First-principles data

| Crystal | Functional | Remark | Formation energy of the Ta self-interstitial atom (SIA) [eV] |
|---|---|---|---|
| Ta self-diffusion along the Σ3 (111)[1-10] symmetric tilt grain boundary in bcc Ta | DFT (PBEsol) | the same calculation in r2SCAN missed its lab check; may depend on the cell's width | 1.04 |